Ni2MnGe (P4/mmm, tetragonal) / r2SCAN / magnitude of e²qQ/h at the Mn site 35.7 MHz / Mn NQR frequency ν_NQR (highest line) 10.7 MHz / main component V_zz of the EFG tensor at Ge 2.95 ×10²¹ V/m² / η_Q(Ge) 0.55 / magnitude of e²qQ/h at the Ge site 14.0 MHz / Ge NQR frequency ν_NQR (highest line) 2.27 MHz
BaCaPd4In2 (P-6m2, hexagonal) / r2SCAN / magnitude of e²qQ/h at the Ca site 2.37 MHz / Ca NQR frequency ν_NQR (highest line) 0.508 MHz / main component V_zz of the EFG tensor at In 19.2 ×10²¹ V/m² / η_Q(In) 0.00 / magnitude of e²qQ/h at the In site 358 MHz / In NQR frequency ν_NQR (highest line) 59.6 MHz
RaAl(BO3)F2 (P-62c) / r2SCAN / magnitude of e²qQ/h at the O site 4.15 MHz / O NQR frequency ν_NQR (highest line) 1.22 MHz / main component V_zz of the EFG tensor at F 4.88 ×10²¹ V/m² / η_Q(F) 0.00
KCaPSe4 (P21/m) / r2SCAN+rVV10 / magnitude of e²qQ/h at the Ca site 1.55 MHz / Ca NQR frequency ν_NQR (highest line) 0.310 MHz / main component V_zz of the EFG tensor at P -0.50 ×10²¹ V/m² / η_Q(P) 0.51
RbMnHP3O10 (C2/c) / r2SCAN+U / magnitude of e²qQ/h at the Mn site 50.8 MHz / Mn NQR frequency ν_NQR (highest line) 14.6 MHz / main component V_zz of the EFG tensor at H 0.59 ×10²¹ V/m² / η_Q(H) 0.51 / magnitude of e²qQ/h at the H site 0.041 MHz / H NQR frequency ν_NQR (highest line) 0.036 MHz
GeV4Te4S4 (F-43m) / r2SCAN / magnitude of e²qQ/h at the S site 5.80 MHz / S NQR frequency ν_NQR (highest line) 2.91 MHz
CrNi6Zn (P4/mmm, tetragonal) / r2SCAN / magnitude of e²qQ/h at the Zn site 1.14 MHz / Zn NQR frequency ν_NQR (highest line) 0.341 MHz
ZrVCo (Imma) / r2SCAN / magnitude of e²qQ/h at the V site 1.34 MHz / V NQR frequency ν_NQR (highest line) 0.273 MHz / main component V_zz of the EFG tensor at Co -1.53 ×10²¹ V/m² / η_Q(Co) 0.17 / magnitude of e²qQ/h at the Co site 15.5 MHz / Co NQR frequency ν_NQR (highest line) 3.31 MHz
TiMn2AlC2 (P63/mmc) / r2SCAN / magnitude of e²qQ/h at the Mn site 13.5 MHz / Mn NQR frequency ν_NQR (highest line) 4.06 MHz / main component V_zz of the EFG tensor at Al -2.94 ×10²¹ V/m² / η_Q(Al) 0.00 / magnitude of e²qQ/h at the Al site 10.4 MHz / Al NQR frequency ν_NQR (highest line) 3.12 MHz
CaVSb3 (Pbcm, orthorhombic) / r2SCAN+rVV10 / magnitude of e²qQ/h at the V site 1.53 MHz / V NQR frequency ν_NQR (highest line) 0.328 MHz
Rb2NaLiTe2 (Ibam, orthorhombic) / r2SCAN+rVV10 / magnitude of e²qQ/h at the Na site 1.13 MHz / Na NQR frequency ν_NQR (highest line) 0.610 MHz / main component V_zz of the EFG tensor at Li -0.025 ×10²¹ V/m² / η_Q(Li) 0.83 / magnitude of e²qQ/h at the Li site 0.024 MHz / Li NQR frequency ν_NQR (highest line) 0.013 MHz
TbMgNi (Cmcm, orthorhombic) / r2SCAN / magnitude of e²qQ/h at the Ni site 22.9 MHz / Ni NQR frequency ν_NQR (highest line) 11.8 MHz